{"compound": "Ti4CrPd3", "space_group": "#123", "system": "(110) face, 6.2 Å thick", "method": "r2SCAN meta-GGA", "density of states within about 0.2 eV of the Fermi energy [states/eV per atom]": 0.809, "spin polarization near E_F [%]": 6.94, "largest single-site spin moment (m_max) [μ_B]": 3.116}